Compound  Symmetry  Theory  Position of the lowest unoccupied 4f level (r2SCAN+U) [eV]  top of the occupied 4f states (r2SCAN+U) [eV]
EuZr(BO3)2  P-31c  r2SCAN+U, with Eu²⁺ and U = 5 eV  13.2  2.4